cubic SnF3(111)/cubic K2PtCl6(111) junction; r2SCAN+rVV10; ideal work of separation 0.259 J/m²; shortest interatomic distance across the interface 2.53 Å; dipole potential step across the interface 0.560 eV